- rhombohedral Cr₂Rh₂C(101̄1) surface in R3̄m, 4.7 Å thick layer: r²SCAN (remark: doubtful) computed energy gap 0.00 eV
- orthorhombic Sc₂SiSe(001) surface in Cmcm, 5.6 Å thick layer: HSE06 computed energy gap 0.00 eV